DFT results

LDA gives a (010) film of Mg2PtAg3O6 (approximately 14 Å in thickness, {11-20}-oriented in the parent hexagonal frame, barium in place of the outermost magnesium) a density of states within about 0.2 eV of the Fermi level of 0.582 states/eV per atom.

HISS predicts that the (11-20) surface plane of NiAuIn2 (P-3m1) (4.2 Å slab) has a density of states within about 0.2 eV of the Fermi level of 0.415 states/eV per atom.

r2SCAN+rVV10 predicts that the (100) surface plane of WCoPt2 (I4/mmm) (3.8 Å slab) has a density of states within about 0.2 eV of the Fermi level of 0.591 states/eV per atom, a spin polarisation near the Fermi level of -9.24 % and a largest spin moment on one atom of 1.997 μB.

r2SCAN gives La2PdNiCu (P21/m) a density of states within about 0.2 eV of the Fermi level of 0.674 states/eV per atom, a shear modulus (Hill average) of 14.89 GPa, a Young's modulus (Hill average) of 41.01 GPa, a Poisson's ratio (Hill average) of 0.377, a longitudinal speed of sound in a polycrystal of 3.131 km/s and a transverse speed of sound in a polycrystal of 1.391 km/s.